monoclinic BiSb5Se9 [Cm, No. 8] | PBEsol+D3(BJ) (remark: doubtful: it includes the strain energy of another functional's geometry) | enthalpy of mixing ΔH_mix from the R-3m end members Bi2Se3 and Sb2Se3: 2.278 meV per atom